Calculated properties

When the junction between In0.125Ga0.875As0.125P0.875 and InGaP (In fraction 0.75) on a (001) GaAs substrate is calculated with HSE06 + SOC, the electron barrier from the first layer into the second is -0.245 eV, the hole barrier from the first layer into the second is 0.089 eV, the computed first layer's gap is 1.771 eV and the computed second layer's gap is 1.615 eV.